DFT results

gaseous BMeI2, name: diiodo(methyl)borane / PBE0-D3(BJ)//ωB97X-D3(BJ) (remark: not checked against measurements) / adiabatic ionization energy (rearranged cation): 8.93 eV / EA_vert: 0.41 eV / adiabatic electron affinity: 0.84 eV / vertical photodetachment energy of the anion: 1.68 eV
amorphous Ta2O5 surface bearing 4.7 OH groups per nm², reaction Ru(tmm)(CO)3 → Ru(tmm)(CO)2* + CO (Ru(tmm)(CO)3 = tricarbonyl(trimethylenemethane)ruthenium) at a full inhibitor layer of ethanol (bound by EtOH + OH* → C2H5O* + H2O; 4.7 per nm²), less one molecule per cell,, 1.27 nm² supercell / r2SCAN+rVV10 (remark: not checked against measurements; one patch of a glass that a learned potential made; the slab has a lower form) / energy of the adsorbed products relative to the separated reactants: 1.21 eV / reaction energy from the separated reactants to the separated products: 1.34 eV
silanol-terminated alpha-cristobalite SiO2 (101) surface, 4.9 OH nm⁻², all single silanols, etch step (*O)2SiF2 + HF(g) + HF(g) → (*O)SiF3 + *OH + HF(g) (HF breaking the Si-O back bond, with a second HF as the proton's relay; once the site has reacted with 1 HF), 1.63 nm² surface cell / transition-state theory on RPBE//r2SCAN+rVV10 (remark: r2SCAN+rVV10 missed its lab check on barriers; a higher saddle may lie on the way) / log10(k/s⁻¹) from the adsorbed state at 25 °C: -15.4 / log10(k/s⁻¹) from the adsorbed state at 250 °C: -3.9 / log10(k/s⁻¹) from the adsorbed state at 600 °C: 2.2
cubic yttrium oxide in Ia-3, no. 206, Se-on-O substitution (SeO) / r²SCAN / r_min(Se–O), charge state q = +1: 2.42 angstrom / Δr(Se) from the lattice site, q = +1: 0.81 angstrom
extra La atom in organosilicate glass (SiCOH) with one methyl group to each Si, lowest-energy site per supercell, averaged over supercells / DD-PBE0 on r2SCAN geometries (remark: not checked against measurements; the glass is a bond-switching model) / (+2/+1) double donor level above the valence band: 4.03 eV / (+1/0) donor level above the valence band: 6.94 eV
polar orthorhombic (Pca21) Hf0.5Zr0.5O2 with Fe on 6.25% of the cation sites and compensating vacancies on 1.56% of the O sites, stress-free, one quasi-random Hf15Zr15Fe2O63 cell, single domain, axis 1 the long one and 3 along the polarization as counted from fluorite / HSE (remark: not checked against measurements) / piezoelectric coefficient d33: -1.8 pm/V / piezoelectric coefficient d31: -6.2 pm/V / piezoelectric coefficient d32: -2.1 pm/V / piezoelectric coefficient d15: -5.0 pm/V / piezoelectric coefficient d24: 6.9 pm/V / effective piezoelectric coefficient d33,f of a clamped film along c: -3.80 pm/V
gas-phase reaction AsH3 + NH3 → AsH2(NH2) + H2 / r2SCAN-D4//PBE0-D3(BJ) (remark: not checked against measurements) / heat of reaction at 298 K (ΔH, negative if exothermic): 54.9 kJ/mol
Al2Sc in Fd-3m, no. 227, native Al interstitial (Al_i) / r²SCAN (remark: not checked against measurements) / effective defect formation energy in the stoichiometric compound at 300 °C: 3.95 eV